Computed values

The neutral point defect In_{Te} (site 4 of 6) in a sheet of BiIn₂SbTe₆ (vs. pure elements, 20 atoms/cell) was studied in PET-OMat-S (machine-learned potential), where its formation energy equals 1.33 eV.
The (001) surface of TaNb4Se2S2 (space group C2/m) (20.8 Å film) was studied in BEEF-vdW, where its computed band gap equals 0.00 eV.
Within PBEsol, Ni substituting for Co (next to 12 Co) in IrCo7 (space group Fm-3m) (1 in 28) is found to have a density of states within about 0.4 eV of the Fermi energy of 1.316 states/eV per atom, a DOS spin polarization near EF of -37.94 %, a M_tot per cell of 44.65 μ_B and a highest spin moment of any atom of 1.881 μ_B.
The point defect As_{Ge} (9-fold site) in Ca₅Ge₃ (space group I4/mcm) (substitution level 1/12) was studied in LDA (remark: doubtful: it includes the strain energy of another functional's geometry), where its substitution energy equals -1.20 eV.
Within r²SCAN, the point defect Mg_{Fe} in Cl₆FeFr₂Na (space group Fm-3m) (substitution level 1/4) is found to have an a of 10.47 Å, an avg. dopant–NN distance (6 neighbors) of 2.525 Å and a change in average atomic volume of 0.683 %.
Within HSE06, the neutral point defect Va_{Ti} in C₆Ta₃TiV₂ (space group P3m1) (48-atom simulation cell) is found to have a density of states within about 0.4 eV of the Fermi energy of 0.248 states/eV per atom.
Within HSE06, AlCuPd₂ (space group I4/mmm) is found to have a density of states within about 0.2 eV of the Fermi energy of 0.188 states/eV per atom and an average electron speed at the Fermi level of 12.61 10⁵ m/s.
Within r²SCAN, the neutral point defect Va_{Ta} (site 2 of 3) in CNbTa₃ (space group P-1) (vs. pure elements, 30 atoms/cell) is found to have a formation energy of 4.26 eV.
Within MACE-MPA-0 (machine-learned potential), a (110)-oriented surface of CuGaHfSc (space group F-43m) (film 4.6 angstroms in thickness) is found to have an E_surf of 1.26 J m⁻².
Nb substituting for Zr (6-fold site) in Zr3AlN2 (space group P63/mmc) (1 in 24) was studied in r²SCAN, where its density of states within about 0.4 eV of the Fermi energy equals 0.403 states/eV per atom.
A (100)-oriented surface of SbSeTe (space group C2/m) (film 6.3 angstroms in thickness) was studied in PBEsol, where its E_surf equals 0.17 J m⁻².
A (100)-oriented surface of CaLa₂Ni₂ (space group Cmmm) (film 8.3 angstroms in thickness) was studied in N12, where its work function φ equals 2.00 eV.
Within HSE06, the point defect Ag_{Pd} in AuPd₃Sb₆Sn₂ (space group R-3) (substitution level 1/6) is found to have a density of states within about 0.4 eV of the Fermi energy of 0.361 states/eV per atom.
A (11-20)-oriented surface of Ca₂Ga₂Mg₂Sr (space group R-3m) (film 4.8 angstroms in thickness) was studied in BEEF-vdW (remark: doubtful: it includes the strain energy of another functional's geometry), where its E_surf equals 0.61 J m⁻².
Within HISS, HfSb (space group P213) is found to have an average volume per atom of 21.8 Å³ per atom.
ZnSnO3 (space group Pnc2) was studied in rigid-ion Morse (force field), where its lowest zone-center optical phonon frequency (negative if imaginary) equals 87.47 cm-1.
Within PBEsol, the neutral point defect Cu_{Ti} (next to 8 Ru) in CuRu₂Ti₃ (space group P4/mmm) (24-atom simulation cell) is found to have a density of states within about 0.4 eV of the Fermi energy of 0.741 states/eV per atom.
Within PET-OMAD-S (machine-learned potential), a (001)-oriented surface of Mo₂Nb₃W (space group Imma) (film 13.6 angstroms in thickness) is found to have an E_surf of 2.79 J m⁻².
Within PET-OMAD-S (machine-learned potential), AuCuRb₂Te₂ (space group C2/m) is found to have a compression modulus of 14 GPa.
A (100)-oriented surface of Ag₂Pd₃Pt (space group P2₁/m) (film 7.9 angstroms in thickness) was studied in PET-OMat-S (machine-learned potential), where its E_surf equals 1.41 J m⁻².
The neutral point defect Va_{Pt} (site 3 of 4) in BiPt₉Sn₂ (space group P4/mmm) (vs. pure elements, 24 atoms/cell) was studied in r²SCAN, where its formation energy equals 0.58 eV.
TiPt3Te8 (space group P-3m1) was studied in r²SCAN, where its density of states within about 0.4 eV of the Fermi energy equals 0.505 states/eV per atom.
Within HSE06, FeIn₂S₄ (space group I-42m) (remark: doubtful: it includes the strain energy of another functional's geometry) is found to have a ΔHf of -0.71 eV per atom.
A (100)-oriented surface of O₂Sr (space group Cmcm) (film 12.9 angstroms in thickness) was studied in HSE06, where its computed lowest direct bandgap equals 3.989 eV.